First-principles data

compound & system & theory & remark & quadrupole coupling C_Q of ¹⁷O [MHz] \\
\hline
amorphous InGaZnO4 quenched at 270 K/ps & O atom (bonded to 1 In and 2 Ga at 1.86 to 2.22 Å), defect-free, quenched sample 4 & HSE06 on r2SCAN geometries & such values missed their lab check; a learned potential made the glass & 5.44 \\